Formula	Space group	Case	Method	Remark	Ionization potential (IP) [eV]
Cu2HfSe3	P21/m	2D sheet, 2L	r2SCAN+D3(BJ)-ATM	-	4.95
AgBO2(001) slab	C2/c	7.6 Å thick layer	r2SCAN	-	6.55
O5RbSr2Ta(010) slab	Immm	12.5 Å thick layer	HSE12s	-	5.96
AuLaO(11-20) slab	R-3m	6.1 Å thick layer	r2SCAN+D3(BJ)-ATM	-	3.62
ordered Rb0.2K0.8F(110) slab	C2/m	10.8 Å thick layer	HSE06	-	6.72
ordered Hf0.5Zr0.5O2(110) slab	I41/amd	3.6 Å thick layer	HSE06	-	6.82
GeSSnTe	Pm	2D sheet, 2L	rVV10	doubtful	5.06
AgScSe2(10-10) slab	P-3m1	10.0 Å thick layer	PBEsol	-	5.23
ordered In0.75Ga0.25Te	-	2D sheet	r2SCAN	doubtful	5.64
Ga2In2SSe3	Pm	2D sheet, 2L	rev-vdW-DF2	doubtful	5.96
Al2BAs3	-	(010) film, about 11 Å thick (on the ordered crystal's own axes)	HSE12s	-	5.09
AsIrTe(001) slab	P21/c	12.4 Å thick layer	LAK	-	4.85